| crystal | symmetry | case | theory | E_vac − E_CBM [eV] |
|---|---|---|---|---|
| InTe | P63/mmc | sheet, 2 layers | LDA | 4.41 |
| MgSiO3 (magnesium metasilicate) | No. 12 | (001) slab, d_slab = 5.5 Å | GGA-PBEsol | 3.59 |